DFT results

Formula & Space group & Theory & Result \\
\hline
triclinic AgMoF6 & No. 2 & r2SCAN+U shifted to the HSE06 gap & refractive index at long wavelengths 1.74; electronic permittivity 3.01; refractive index at 589 nm 1.94; birefringence at long wavelengths 0.094; birefringence at 589 nm 0.230; onset of direct absorption at 1 per μm 2.11 eV \\
monoclinic CeAcN2I & No. 11 & r2SCAN+rVV10 shifted to the HSE06 gap & refractive index at long wavelengths 2.38; electronic permittivity 5.64; refractive index at 589 nm 2.54; birefringence at long wavelengths 0.196; birefringence at 589 nm 0.244; Abbe number 8.6 \\
SrGaO(BO3) & Pccn & r2SCAN shifted to the HSE06 gap & refractive index at long wavelengths 1.63; electronic permittivity 2.66; refractive index at 589 nm 1.65; birefringence at long wavelengths 0.038; birefringence at 589 nm 0.039; Abbe number 59 \\
Ba2Mg12Si7 & P-3 & r2SCAN shifted to the HSE06 gap & refractive index at long wavelengths 4.44; electronic permittivity 19.7; refractive index at 589 nm 5.23; birefringence at long wavelengths 0.142; birefringence at 589 nm 0.272; onset of direct absorption at 1 per μm 0.65 eV \\